Simulation summary

unsupported 8-cation-layer ZrO<sub>2</sub> (-101) slab cleaved from the monoclinic P21/c phase, NH substituted for O on both faces, 3 per face per 35 Å² cell by one-shot HSE06 on r2SCAN+rVV10 orbitals and geometries (remark: not checked against measurements; sensitive to the arrangement of H) => ionisation energy change ΔIE from the bare film (bulk band-edge reference, two-face average) -1.21 eV
free-standing HfO<sub>2</sub> slab (parent phase: polar orthorhombic Pca21, orientation: (010), cation layers: 6), polar axis [001], H<sub>2</sub>O-covered surfaces (2 H<sub>2</sub>O/26 Å² each) by one-shot HSE06 on r2SCAN+rVV10 orbitals and geometries (remark: not checked against measurements; sensitive to the arrangement of H) => ionisation energy change ΔIE from the bare film (bulk band-edge reference, two-face average) -0.59 eV